DFT results

SnIn4Pt6Nb2Hf4Sb (C2, No. 5) / r2SCAN / bulk modulus 161 GPa
AlBa2TlS4 (Pnma, No. 62) / r2SCAN+rVV10 / bulk modulus 38 GPa
Sn11Ni10K18O40 (P1, No. 1) / r2SCAN+U / bulk modulus 100 GPa
Tc3Zr4BaSb (I4/mmm, No. 139) / r2SCAN / bulk modulus 67 GPa